According to LDA, a Sb dopant on a Se site (next to 1 Si and 1 Sn) in ordered Sn0.25Ge0.5Si0.25Se2 (space group P2) (1 out of 16) has a M_tot per cell of 0.994 μB and a highest spin moment of any atom of 0.262 μB.

According to TASK, a Ge dopant on a B site in hexagonal Mg3BN3 (25% Ge-doped) has a M_tot per cell of 1.048 μB and a highest spin moment of any atom of 0.195 μB.